First-principles data

Crystal, Space group, Case, Theory, Result
pentatitanium trisilicide, "P63/mcm, hexagonal", "Cu_Si, 8.33% Cu", DFT-PBEsol, "near-Fermi-level density of states (DOS, window half-width ≈ 0.4 eV) 0.746 states/eV per atom"
GaSbTa6, "Pm-3, cubic", "Sb_Ta^{0}, 32-atom cell", DFT-r2SCAN, "near-Fermi-level density of states (DOS, window half-width ≈ 0.4 eV) 0.699 states/eV per atom"
CuGa3Pt2, "R-3c, rhombohedral", "Cu_Ga^{0}, 24-atom cell", DFT-PBEsol, "near-Fermi-level density of states (DOS, window half-width ≈ 0.4 eV) 0.338 states/eV per atom"
FeMnSi2Zr, "I-4m2, tetragonal", "Ti_Zr, 1 in 5", DFT-PBEsol, "near-Fermi-level density of states (DOS, window half-width ≈ 0.4 eV) 0.697 states/eV per atom; spin polarization P close to the Fermi level -30.44 %; total magnetic moment per cell 15.8 μ_B; largest on-site spin moment 2.048 μ_B"
Ti3Pd5, P4/mmm, "As substituting for Ti (next to 10 Pd and 4 Ti), 8.33% As", optPBE-vdW, "near-Fermi-level density of states (DOS, window half-width ≈ 0.4 eV) 0.885 states/eV per atom"
AuCuSi2Sr, "I-4m2, tetragonal", "Zn_Cu, 1 in 5", HISS, "near-Fermi-level density of states (DOS, window half-width ≈ 0.4 eV) 0.236 states/eV per atom"
Pt2Cu3, Pm, -, vdW-DF-cx, "near-Fermi-level density of states (DOS, window half-width ≈ 0.4 eV) 0.559 states/eV per atom"
InPd6Sb, "P-6m2, hexagonal", -, HSEsol, "near-Fermi-level density of states (DOS, window half-width ≈ 0.4 eV) 0.290 states/eV per atom"